First-principles data

The (011) surface of SrCd2 (Imma) (ending in Sr over Cd) was studied in r2SCAN meta-GGA, where its average surface stress (f_xx + f_yy)/2 (positive in tension) equals 0.2 N/m.
Within r2SCAN+rVV10, Ir1 Ni1 Sr6 (C2/m) is found to have a volume per atom of 41 Å^3/atom.